First-principles data

Ag2CdSSe3Sn [Cm, #8] by r²SCAN+rVV10 → magnetic moment per atom 0.0 μB per atom
Ag2CuGaO4 [P2/m, #10] by r²SCAN+U → magnetic moment per atom 0.0 μB per atom
NiSi2Sm3 [Pnma, #62] by PBEsol (remark: 4f moments left out) → magnetic moment per atom 0.0 μB per atom
MnMoV4 [P4/mmm, #123] by r2SCAN → magnetic moment per atom 0.0 μB per atom
HfZr [P-6m2] by r2SCAN → magnetic moment per atom 0.0 μB per atom
Ca2AlTaO6 [P21/c] by r2SCAN → magnetic moment per atom 0.0 μB per atom
Pr3PdPt2Al3 [P-62m] by r2SCAN (remark: 4f moments left out) → magnetic moment per atom 0.0 μB per atom
Ag2MgS4Sn [P-42m, #111] by r²SCAN+rVV10 → magnetic moment per atom 0.0 μB per atom